Fe3Al (space group P4/mmm), Ru substituting for Fe (next to 2 Al and 12 Fe), 1 in 24 by MGGAC -> electronic density of states near the Fermi level (within about 0.4 eV) 0.521 states/eV per atom, spin polarization ratio near the Fermi energy -35.43 %, net spin magnetic moment per cell 60.3 μ_B, highest spin magnetic moment among all atomic sites 2.795 μ_B
Pd2Si (space group #157), tin-for-silicon substitution (site 2 of 2), 1-in-9 replacement by AM05 -> electronic density of states near the Fermi level (within about 0.4 eV) 0.215 states/eV per atom
SiSn3Zr5 (space group #193) by DFT (LDA) -> electronic density of states near the Fermi level (within about 0.4 eV) 0.605 states/eV per atom
Ca3MgCuSe5 (space group Imm2) by hybrid DFT (HSE06) -> electronic density of states near the Fermi level (within about 0.4 eV) 0.256 states/eV per atom
IrSiY (space group #62) by optB88-vdW -> electronic density of states near the Fermi level (within about 0.4 eV) 0.455 states/eV per atom
Pt4Pd5In4 (space group P-1) by r²SCAN-L -> electronic density of states near the Fermi level (within about 0.4 eV) 0.419 states/eV per atom
CdSe (space group Fm-3m), Ru substituting for Cd, 6.25% Ru by DFT (PBEsol) -> electronic density of states near the Fermi level (within about 0.4 eV) 0.250 states/eV per atom
N4ZnZr8 (space group #2), neutral missing nitrogen atom, cell size N_atoms = 26 by r²SCAN+D3(BJ)-ATM -> electronic density of states near the Fermi level (within about 0.4 eV) 0.621 states/eV per atom